AgIn2Te4 (I-4) / r2SCAN+rVV10 / colour CIELAB (L*) 62 / colour CIELAB (a*) -6 / colour CIELAB (b*) -1 / colour CIELAB (C*) 6
Al3Ni4Ge (R3) / DFT (r2SCAN) / colour CIELAB (L*) 77 / colour CIELAB (a*) 2 / colour CIELAB (b*) 0.00 / colour CIELAB (C*) 2
ScY2CaAs4 (P2/m) / DFT (r2SCAN) / colour CIELAB (L*) 61 / colour CIELAB (a*) 2 / colour CIELAB (b*) 0.00 / colour CIELAB (C*) 2
YFePt6 (P4/mmm) / DFT (r2SCAN) / colour CIELAB (L*) 83 / colour CIELAB (a*) -1 / colour CIELAB (b*) 1 / colour CIELAB (C*) 1
Pd12P5 (I4/m) / DFT (r2SCAN) / colour CIELAB (L*) 77 / colour CIELAB (a*) 1 / colour CIELAB (b*) 3 / colour CIELAB (C*) 3
Ta4ZrHf (F-43m) / DFT (r2SCAN) / colour CIELAB (L*) 79 / colour CIELAB (a*) -1 / colour CIELAB (b*) -5 / colour CIELAB (C*) 5
ZnPdMgSr (R3m) / DFT (r2SCAN) / colour CIELAB (L*) 85 / colour CIELAB (a*) -1 / colour CIELAB (b*) 9 / colour CIELAB (C*) 9
InNi2Sc2 (P4/mbm) / DFT (r2SCAN) / colour CIELAB (L*) 78 / colour CIELAB (a*) 3 / colour CIELAB (b*) 1 / colour CIELAB (C*) 3